Calculated properties

PBE0-D3(BJ)/SMD//B3LYP-D4 with no outer waters run on exchange reaction HF + [TaO(OH)₄(H₂O)]⁻ ⇌ H₂O + [TaF(OH)₅]⁻ in aq. solution (remark: not checked against measurements, and ωB97M-V/SMD's mean absolute error on binding constants is 8.1 log units) finished: log_10 K (25 °C) = 11.4